| formula | symmetry | case | theory | remark | result |
|---|---|---|---|---|---|
| cubic sodium molybdate | - | +2% (001) biaxial strain, out-of-plane dimension fixed | GGA-PBEsol | - | elastic strain energy 4.033 meV atom⁻¹; direction-averaged in-plane stress σip (positive for tension) 2.287 GPa |
| hcp Fe | P63/mmc | +3% uniaxial strain along [11-20], other dimensions held | PET-OMAD-S (machine-learned potential) | - | elastic strain energy 13.63 meV atom⁻¹; tension-positive uniaxial stress 14.08 GPa |
| SiGe3 | P-4m2 | +3.6% biaxial strain in the (001) plane, other dimensions held | SevenNet-l3i5 (machine-learned potential) | - | elastic strain energy 27.57 meV atom⁻¹; direction-averaged in-plane stress σip (positive for tension) 4.934 GPa |
| CuPt-ordered In0.5Ga0.5Sb | No. 160 | [11-20] axis strained uniaxially by -2% | AM05 | doubtful: it includes the strain energy of another functional's geometry | elastic strain energy 3.421 meV atom⁻¹ |
| γ-silicon nitride | No. 227 | biaxial ε∥ = -2.4%, (001) plane | PET-OMat-S+D3(BJ) (machine-learned potential) | - | elastic strain energy 18.87 meV atom⁻¹; direction-averaged in-plane stress σip (positive for tension) -15.87 GPa |
| NNbTa | No. 8 | biaxial ε∥ = +4.5%, (001) plane | PET-OMAD-S (machine-learned potential) | - | elastic strain energy 54.54 meV atom⁻¹; direction-averaged in-plane stress σip (positive for tension) 14.54 GPa |
| ordered Ga0.5Al0.5As | No. 156 | biaxial ε∥ = +2.4%, (0001) plane | GFN1-xTB (tight binding) | - | elastic strain energy 10.21 meV atom⁻¹; direction-averaged in-plane stress σip (positive for tension) 2.755 GPa |
| Hf2InC MAX phase | P63/mmc | +2.4% uniaxial strain along [1-100], other dimensions held | SevenNet-0 (machine-learned potential) | - | elastic strain energy 6.310 meV atom⁻¹; tension-positive uniaxial stress 4.612 GPa |
| ordered MoS1.25Se0.75 | No. 156 | biaxial ε∥ = +1%, (0001) plane | r2SCAN+D3(BJ) | - | elastic strain energy 3.053 meV atom⁻¹; direction-averaged in-plane stress σip (positive for tension) 2.562 GPa |
| Al3P2As | P3m1 | +0.75% uniaxial strain along [0001] | GGA-PBE | - | elastic strain energy 0.511 meV atom⁻¹; tension-positive uniaxial stress 1.030 GPa |
| GeSi3 | Pmn21 | -1.5% biaxial strain in the (010) plane | GGA-PBEsol | - | elastic strain energy 5.897 meV atom⁻¹; direction-averaged in-plane stress σip (positive for tension) -3.043 GPa |
| PtS8Zr3 | No. 166 | biaxial ε∥ = -3%, (11-20) plane | GGA-PBE | - | elastic strain energy 11.02 meV atom⁻¹; direction-averaged in-plane stress σip (positive for tension) -2.592 GPa |
| BiSbSnTe4 | - | nanosheet, biaxially strained in plane by +3% | MACE-MPA-0 (machine-learned potential) | - | elastic strain energy 10.31 meV atom⁻¹; mean normal membrane stress (tension positive) 2.173 N/m |
| pyrargyrite silver thioantimonite | No. 161 | biaxial ε∥ = -1.2%, (0001) plane | PET-OMat-S+D3(BJ) (machine-learned potential) | - | elastic strain energy 0.449 meV atom⁻¹; direction-averaged in-plane stress σip (positive for tension) -0.244 GPa |
| Pb2FeTaO6 | P4/mmm | +1% biaxial strain in the (100) plane | MACE-MPA-0 (machine-learned potential) | - | elastic strain energy 2.414 meV atom⁻¹; direction-averaged in-plane stress σip (positive for tension) 2.869 GPa |
| Sr2AsF | P4/mmm | -1% biaxial strain in the (001) plane | SevenNet-l3i5 (machine-learned potential) | - | elastic strain energy 1.785 meV atom⁻¹; direction-averaged in-plane stress σip (positive for tension) -1.097 GPa |